Task: estimate the r2SCAN result for interstitial P (P_{i}) in cubic indium aluminum arsenide InAl3As4 (P-43m) (ordered phase of the alloy).
Answer: Bader charge of the P atom in charge state +1 -0.88 e and Bader charge of the P atom in charge state -1 -1.42 e

Task: estimate the HSE06 on r²SCAN geometries result for an O atom (bonded to 4 Zn; 2.80 Å from the defect) at an O vacancy holding one H (charge +1; as H on metal; the missing O was bonded to 1 In, 1 Ga and 2 Zn; nearest metals Ga at 1.8 Å, Zn at 2.0 Å, In at 2.5 Å, Zn at 2.6 Å and Ga at 3.2 Å) in amorphous oxide with a metal composition of In:Ga:Zn = 1:1:4 (remark: such values missed their lab check; a learned potential made the glass).
Answer: oxygen-17 quadrupolar coupling C_Q 3.14 MHz